Within r2SCAN, TaMn2Pd9 (space group I4/mmm) is found to have an incompressibility of 173 GPa.
Within r2SCAN+rVV10, Au3 P2 Rb3 (space group R-3m, no. 166) is found to have an incompressibility of 27 GPa.
Ga9 Ir3 Sc2 (space group Cmcm, no. 63) was studied in r2SCAN, where its incompressibility equals 146 GPa.
SrPtO3 (space group Pm-3m) was studied in r2SCAN, where its incompressibility equals 173 GPa.